Computed values

GGA-PBE gives the (010) surface of C2GeSi5 in Cm (7.1 Å film) a work function of 4.34 eV.
GGA-PBE gives LiCu3 (100) in No. 139 (7.3 Å film) a work function of 3.79 eV.